r2SCAN meta-GGA run on Na3Sc3SnO8 in R-3m finished: Sc 3d orbital occupancy per atom = 1.2, barycentre of the filled part of the Sc 3d band referenced to the valence band edge E_v = -1.98 eV, Sn 5s orbital occupancy per atom = 0.6, barycentre of the filled part of the Sn 5s band referenced to the valence band edge E_v = -5.42 eV, Sn 5p orbital occupancy per atom = 0.9, barycentre of the filled part of the Sn 5p band referenced to the valence band edge E_v = -3.15 eV